Within r2SCAN+rVV10, the band of the twist of CH2 bonded to two C (the lower in wavenumber of 2 such; one mode per cell) at the reacting site after the step Ru(chd)(CO)3 → Ru(chd)(CO)2* + CO (chd = 1,3-cyclohexadiene) on SiO2(101) (α-cristobalite, 4.9 single silanols/nm²) (cell covering 1.6 square nanometres) (remark: such values missed their lab check in r2SCAN+rVV10; the product may have lower forms) is found to have a wave number (harmonic) of 1206 cm-1 and a harmonic frequency ω of the deuterated analog (D for H) of 922 cm-1.